{"compound": "•N≡Ga3 dangling bond with an added Cl, near the interface of Si3N4 on polar-face Al0.25Ga0.75N", "system": "1.0 Å deep in Al0.25Ga0.75N, interface 2, N-face (000-1) Al0.25Ga0.75N/Si3N4", "method": "TASK", "remark": "one site in one model; a metastable level in HSE06; a lower structure may be missing; the passivant doesn't stay bonded at the defect; the defect moves or rebonds away from this site; the same calculation in HSE06 missed its lab check", "thermodynamic charge-state transition energy (-1/-2) from the valence band top of Al0.25Ga0.75N [eV]": 1.14}
{"compound": "an N vacancy near the interface of Al2O3 on Al0.25Ga0.75N(0001)", "system": "6.1 Å into the Al0.25Ga0.75N from interface 2, the N face, (000-1), of Al0.25Ga0.75N against Al2O3, at a site bonded to 4 Ga", "method": "HSE", "remark": "one site in one model; a metastable level; not converged with the cell's size; this method missed its lab check", "thermodynamic charge-state transition energy (+3/+2) from the valence band top of Al0.25Ga0.75N [eV]": 0.99, "EC − Et (+3/+2, Al0.25Ga0.75N) [eV]": 2.72, "(+3/+2) charge transition level above the VBM of amorphous Al2O3 [eV]": 2.04, "separation between the amorphous Al2O3 conduction-band edge and the +3/+2 trap level, EC − Et [eV]": 3.39}